DFT results

At the r2SCAN level, Ba3BiO (Pm-3m, cubic) (remark: −0.75 eV on another face) shows a hydrogen adsorption energy calculated with the r²SCAN functional of -1.04 eV.

At the r2SCAN level, a dilute Pb solute in Zr3N (R-3c) shows a Pb solution enthalpy of 1.60 eV, a lead solution energy E_sol at saturation of 2.60 eV and a relaxation volume of the Pb solute of 2.3 Å^3.

At the r2SCAN+rVV10 level, orthorhombic La2CuO4 shows a B0 of 141 GPa. Measurements on La2CuO4 (Cmce) find a bulk modulus of 113 GPa (single crystal, 297 K, from measured elastic stiffnesses, parallelepiped resonance).

At the HSE06 level, AsSe2 (C2) shows a computed direct band gap of 2.18 eV and a computed band gap with SOC of 1.93 eV.

According to r2SCAN, langasite-type Sr3Ga3NbSi2O14 has a net spin moment of 0.0 μ_B/atom.

According to r2SCAN+rVV10, Zn2TaN3 (Pmc21, orthorhombic) has a B0 of 129 GPa.

According to HSE06, Na3AgSn2O6 (C2/m, monoclinic) has an enthalpy of formation of -1.5 eV atom⁻¹.

According to r2SCAN+U, Mn5Si4O14 (P-1, triclinic) has a net spin moment of 0.0 μ_B/atom.

At the r2SCAN level, Cu2BeSiTe4 (I-42m, tetragonal) (spin-unpolarized) shows an enthalpy of formation of -0.2 eV atom⁻¹.

At the r2SCAN+rVV10 level, Li6CaCl8 (Fm-3m, cubic) shows a modulus of rigidity (G) of 20 GPa and a Young's modulus E of 50 GPa.

According to r2SCANh, Ba24Ge7ReO40 (I-4m2) (remark: the magnetic order is undecided) has a net spin moment of 0.0 μ_B/atom.

According to r2SCAN, a Zn interstitial (Zn_i) in MgCdO2 (R-3m, rhombohedral) (remark: with the framework broken) has a binding energy of an extra zinc atom to the host lattice of -4.60 eV.